{"formula": "Al", "sg": "Fm-3m", "case": "randomly placed S atoms on Al sites, 12.0 per 100 lattice sites", "xc": "GGA-PBEsol", "remark": "the lattice partly rebuilt itself on relaxing; a cell changed shape, which a film might not allow", "shortest distance from S to the nearest S [Å]": 2.98, "shortest distance from S to the nearest Al [Å]": 2.29, "shortest distance from Al to the nearest Al [Å]": 2.58}